We ran DFT-PBE on Bi2Sb2STe5 [Cm] (remark: doubtful: it includes the strain energy of another functional's geometry) and found that its ΔE_f is -0.14 eV/atom.

We ran DFT-PBEsol on the (11-20) surface plane of Ti2ZrHfN4 [R-3m] (7.8 Å slab) and found that its E_vac − E_F is 3.07 eV.

We ran GFN1-xTB (tight binding) on Sn2SiGe5 [Ima2] and found that its Sn3Ge5–Si3Ge5 mixing energy (Amm2 endmembers as reference) is 8.730 meV per atom.

When a sheet of InGaTe2 is calculated with DFT-HSE06 (remark: doubtful), the electron affinity is 3.57 eV.

When the (100) surface plane of AlGa2P3 [I-4m2] (5.8 Å slab) is calculated with DFT-PBE, the electron affinity is 5.08 eV.

We ran PET-OMat-S+D3(BJ) (machine-learned potential) on AlInS3 [R3c] and found that its elastic modulus C44 is 28.83 GPa, its highest Gamma-point phonon wavenumber of the calculated cell is 373.2 cm-1, its Hill-averaged Poisson ratio is 0.327, its longitudinal acoustic velocity (polycrystalline average) is 5.652 km/s, its polycrystalline shear wave velocity is 2.864 km/s and its Debye temperature Θ_D from the average sound velocity is 356.6 K.

When N substituting for O (N(O)) (next to 3 Ca and 3 Sr) in CaSr2O3 [P-3m1] (-2.4% (0001) biaxial strain ({111} of the parent cubic lattice), 8.33% N-doped) is calculated with revPBE, the total magnetic moment per cell is 1 Bohr magnetons and the largest atomic spin magnetic moment is 0.268 Bohr magnetons.

When Cl substituting for O (Cl(O)) in RuO2 [P42/mnm] (with 12.5% chlorine) is calculated with DFT-PBEsol, the lattice constant a is 4.616 angstrom, the unit cell dimension c is 3.127 angstrom, the ⟨d_NN⟩ (dopant site, 3-fold coordination) is 2.245 angstrom and the change in average atomic volume is 7.732 %.